At the rev-vdW-DF2 level, the reaction RuF5* → RuF4* + F* on Al-terminated RuAl(100) precovered with 11.2 F per nm² (1.07 nm² cell) (remark: the surface itself rearranges; the layer rearranges into a higher form than its reference, and a lower one may exist) shows a d(Ru–F) at the transition state for the bond being cleaved of 2.45 angstrom, a TS imaginary mode frequency with a frozen slab (absolute value) of 148 cm⁻¹, a q_Bader(ads) at the TS of -2.62 e and a ΔZPE‡ (forward) of -0.03 eV.